Formula  Space group  Case  Theory  Remark  Result
beta-Si3N4  P63/m  interstitial N, charge 0, spin 1/2, about Cs symmetry, nucleus: Si with 4 N at 1.72 to 1.74 Å, 4.25 Å from the atom with the most spin, mean of 2 alike  DD-PBE0 on HSE06 geometries  -  Voronoi spin population of the atom 0.003 electrons
Si-I  -  Au$_\text{i}$ defect, charge 0, spin 1/2, about Td symmetry, nucleus: Si with 4 Si at 2.36 Å, 7.08 Å from the atom with the most spin, mean of 4 alike  DD-PBE0 on HSE06 geometries  this charge is never the stable one; probably depends on the cell's size  Voronoi spin population of the atom 0.001 electrons
4H-SiC  P63mc  Al on Si's site next to a vacancy of C, 4H polytype, charge 0, spin 1/2, on the hexagonal site of C and the quasi-cubic site of Si, about Cs symmetry, nucleus: Si with 4 C at 1.88 Å, 3.01 Å from the atom with the most spin  HSE06  -  Voronoi spin population of the atom 0.021 electrons; s-projected spin magnetization within the atom's PAW sphere 0.003 electrons; site-projected net spin of p character (PAW sphere) 0.006 electrons; d-orbital spin population in the atom's PAW sphere 0.004 electrons
zinc-blende GaP  F-43m  vacancy of Ga next to a vacancy of P, charge -1, spin 1/2, about Cs symmetry, nucleus: Ga with 4 P at 2.36 to 2.38 Å, 3.73 Å from the atom with the most spin, mean of 2 alike  PBEsol on HSE06 geometries  this charge is never the stable one  Voronoi spin population of the atom 0.009 electrons